Calculated properties

Compound; Case; Theory; Remark; Result
Ge(OH)F2-SiH3 + H2O2 reaction in water (Ge–Si bond oxidation, cluster model of SiGe); microsolvated by 3 additional H2O, c(etchant) = 1 mol/L, oxidation in multiple steps; ωB97M-V/SMD//B3LYP-D4; "this method missed its lab check; probably too high, as this functional overestimates saddles with a long O-O bond"; Gibbs energy of the fifth transition state relative to the separated reactants (Ge-O forms, O-O breaks and 3 H transfers, 25 °C) 43.8 kJ/mol
Ba/W-codoped HfO2 in the antipolar Pbca phase, 3.12 cation% Ba and 3.12 cation% W; fully relaxed Hf30BaWO64 supercell, one special quasi-random structure; r2SCAN+rVV10; -; "O effective coordination number 3.3; average bond distance of O to its bonded neighbors 2.125 Å"
Mo(NH3)I2* → Mo(NH3)I* + I* on the Mo/N-terminated β-Mo2N(001) surface; -; harmonic transition-state theory on rev-vdW-DF2; "this method missed its lab check on barriers; the saddle has no imaginary mode on a rigid slab; the saddle is mainly another motion than the bond's breaking"; "lg(k_fwd/s⁻¹) at 200 °C 12.5; lg(k_fwd/s⁻¹) at 300 °C 12.5; lg(k_fwd/s⁻¹) at 400 °C 12.5; log10 of the reverse rate coefficient in s⁻¹ per surface site at 300 °C, for unit coverages of the reacting species 8.8"
zinc-blende GaAs; gallium–gallium defect pair (Ga(As)–Ga(As)), charge -1, spin 1/2, about C1 symmetry, nucleus: Ga with 4 Ga at 2.37 to 2.53 Å, part of the defect, 3.59 Å from the atom with the most spin; HSE06 hybrid DFT; "sensitive to the k-mesh; rough, as it's sensitive to the k-mesh; the isotropic part lacks core polarization"; "gallium-69 contact hyperfine constant 3.05 MHz; dipolar hyperfine coupling T(⁶⁹Ga) (A∥ = A_iso + 2T) 4.60 MHz"